First-principles data

LaYSc₂Ge₂O₁₀ [C2]
functional: WC
remark: doubtful: it includes the strain energy of another functional's geometry
energy of mixing from LaScGeO5 and YScGeO5 in the C2/c structure: -0.052 meV/atom